Calculated properties

| compound | symmetry | system | method | result |
|---|---|---|---|---|
| LiMgAs | #166 | - | r2SCAN+rVV10 | ΔH$_{f}$ -0.87 eV atom⁻¹ |
| Zr$_{5}$PtP | #9 | - | r2SCAN | mean atomic volume 21.2 Å3/atom |
| Ba2MgF6 | Fm-3m | - | r2SCAN+rVV10 | ΔH$_{f}$ -4.07 eV atom⁻¹ |
| MnFe$_{2}$TcO$_{6}$ | #7 | transition: Néel | r2SCAN linear response | Weiss constant θ from linear-response J$_{ij}$ -992 K; magnon band width W$_{mag}$ (linear-response method) 188 meV; magnon velocity from linear response 36.3 km s⁻¹ |